r²SCAN run on Ge on Ta's site in amorphous Ni50Ta50, mean over sites (remark: a learned potential made the glass) finished: Ge Bader charge = -0.62 e, V_Bader(Ge) = 16.5 Å³, magnetic moment of Ge = 0 μ_B, d_min(Ge–X), X = any neighbouring atom = 2.35 Å